1. bare W(110), surface W atom (bonded to 10 W, and to C and W of the adsorbate; 0.2 Å above the adsorbate-free surface's top heavy atom; one of 3 alike) beside reacted W(CO)6 (split into C5O5W (on W) and CO (on W)), coverage 0.88 per nm²: PBEsol ΔSCF on r²SCAN+rVV10 geometries (remark: its lab check passed, but had no case like this; other products may be lower) W 4f7/2 BE (vs. E<sub>F</sub>, one-point calibration to experiment) 31.32 eV, ΔE<sub>B</sub>(W 4f7/2) relative to the substrate line -0.07 eV